According to r²SCAN on a learned potential's geometries, an excess argon atom in a-MoN (average over structural realizations) (remark: a learned potential made the glass; too high, as those sites weren't relaxed in DFT) has a median energy of the non-lowest sites above the most stable of 4.86 eV.